First-principles data

compound	symmetry	case	method	remark	result
tungsten disulfide	-	two-dimensional crystal	optB88-vdW	-	electron affinity 3.91 eV
MgCdSSe	P3m1	-	PBEsol	-	calculated band gap 1.62 eV
HfWO$_{4}$ (hafnium tungsten oxide)	P2$_{1}$, no. 4	(100) slab, 5.0 Å film	PET-MAD-S 1.6+D3(BJ) (machine-learned potential)	-	surface energy 1.43 J/m²
CuBiTeSe	Pmc21	-	PET-OMAD-S (machine-learned potential)	-	formation energy -0.13 eV per atom
Ge$_{2}$SSe	-	Al atom occupying a Ge lattice site (AlGe) (next to 2 S and 1 Se) in a sheet, 25% Al	LAK	-	largest spin moment on one atom 0.241 μB
AgPb	Pm-3m	(110) surface, 15.5 Å film	WC	-	density of states within about 0.2 eV of the Fermi level 0.463 states/eV per atom
Mo$_{3}$CrN$_{4}$ (molybdenum chromium nitride)	P$\bar{6}$m2, no. 187	-	PET-OMat-S (machine-learned potential)	-	volume 9.6 Å³ per atom
Si3C	Imm2	(110) surface, 16.1 Å film	r2SCAN	-	surface energy 1.55 J/m²
LiWO$_{3}$ (lithium tungsten oxide)	R$\bar{3}$c, no. 167	-	r2SCAN	-	volume 10.4 Å³ per atom
Hf$_{2}$Ti$_{2}$AlN$_{3}$ (hafnium titanium aluminum nitride)	P6$_{3}$/mmc, no. 194	-	SevenNet-l3i5 (machine-learned potential)	-	formation energy -1.50 eV per atom
InGa2P2Sb	P3m1	neutral P vacancy (next to 4 Ga), 24-atom cell	PBEsol	doubtful: the average over energy may be far from the value at the Fermi level itself, and can even change the other way	density of states within about 0.4 eV of the Fermi level 0.206 states/eV per atom
intermetallic AgInCuSn	Pmn2$_{1}$, no. 31	(100) slab, 6.2 Å film	PBEsol+D3(BJ)	doubtful: it includes the strain energy of another functional's geometry	surface energy 1.25 J/m²
In2SeS	Cm	-	PBE+D3(BJ)	-	lattice constant a 6.861 Å; lattice constant b 3.961 Å; lattice constant c 8.483 Å; density 5.095 g/cm³; mean distance to the nearest neighbour 2.598 Å; mean distance from Se to its 3 nearest neighbours 2.640 Å
Pd3CuSn4	P-3m1	(10-10) surface, 10.7 Å film	PBE	-	mean distance to the nearest neighbour 2.707 Å; distance between the film's outermost nuclei 9.241 Å; shortest distance between two atoms 2.644 Å
rhombohedral perovskite praseodymium aluminate	-	-	MACE-MPA-0 (machine-learned potential)	-	formation energy -3.40 eV per atom
WMoTe4	Pmma	sheet, 1 layer	LDA	-	calculated band gap 1.10 eV
gallium selenide	-	two-dimensional crystal	PBE	-	ionization energy 5.82 eV
intermetallic CoPd	P$\bar{6}$m2, no. 187	(11$\bar{2}$0) slab, 5.3 Å film	PBE	doubtful: it includes the strain energy of another functional's geometry	surface energy 1.96 J/m²
In$_{3}$GaSe$_{4}$ (indium gallium selenide)	P2$_{1}$/m, no. 11	two-dimensional crystal, 1 layer	PET-OMat-S+D3(BJ) (machine-learned potential)	-	formation energy -0.43 eV per atom
Hf$_{2}$ZrS$_{3}$Se$_{3}$	P3m1, no. 156	neutral Hf antisite on the Zr site (HfZr), 36-atom cell, from the pure elements	optB88-vdW	doubtful: it includes the strain energy of another functional's geometry	formation energy -0.12 eV
Mg$_{3}$Zn$_{2}$O$_{5}$ (magnesium zinc oxide)	R$\bar{3}$m, no. 166	Cu atom occupying a Mg lattice site (CuMg) (site 1 of 2), 1 in 12	PBE	-	lattice constant a 3.030 Å; lattice constant c 37.13 Å; mean distance from the doped site to its 6 nearest neighbours 2.160 Å; change in volume per atom 0.093 %
HfSe2	P21/c	-	PBE	doubtful: it includes the strain energy of another functional's geometry	formation energy -1.20 eV per atom
Ti$_{4}$CN	I$\bar{4}$m2, no. 119	(100) slab, 4.2 Å film	PBEsol	-	density of states within about 0.2 eV of the Fermi level 0.804 states/eV per atom
orthorhombic lanthanum dititanate	Cmc2$_{1}$, no. 36	In atom occupying a Ti lattice site (InTi) (site 2 of 2), 1 in 8	PBEsol	-	substitution energy 7.16 eV